DFT results

crystal & space group & system & functional & remark & result \\
\hline
CSi$_{7}$ & I$\bar{4}$2m & - & GFN1-xTB (tight binding) & - & bulk modulus 108 GPa \\
Sn$_{2}$GeTe$_{3}$ & P$\bar{3}$m1 & -1% uniaxial strain along [0001] & r2SCAN & - & volume 30.3 Å³/atom \\
YNi2Si2 & I4/mmm & at 8 GPa & PW91 & - & computed band gap 0.00 eV \\
GeWO5 & I4mm & at 20 GPa & PBE & - & volume 14.3 Å³/atom \\
Sn$_{3}$S$_{5}$Se & P3m1 & - & r2SCAN+D3(BJ) & - & formation energy -0.57 eV/atom \\
Ni$_{2}$InSb & Pmn2$_{1}$ & -3% uniaxial strain along [001] & LDA & - & volume 15.5 Å³/atom \\
NbAl$_{2}$ & P6/mmm & - & PBEsol & - & density of states within about 0.2 eV of the Fermi level 0.584 states/eV per atom; mean Fermi velocity 4.233 10⁵ m/s; shear modulus (Hill average) 63.08 GPa; Young's modulus (Hill average) 164.5 GPa; elastic constant C11 197.3 GPa; elastic constant C12 125.8 GPa \\
MgZnAsI & P3m1 & - & PBE+D3(BJ) & without LO-TO splitting & highest zone-center phonon frequency 351 cm-1 \\